DFT results

Cs2MoTlF6 (cesium molybdenum thallium fluoride) (Fm-3m), (110) surface plane, 13.5 Å slab
functional: PBE
magnetic moment: 0.30 μ_B/atom

La2O3 (lanthanum oxide) (P-3m1), nitrogen dopant on an oxygen site (6-fold site), (0001)-oriented, in-plane biaxial strain of -1%, 1 of 18 sites doped
functional: PBE
M_tot per cell: 1 μB
largest local magnetic moment (spin contribution): 0.872 μB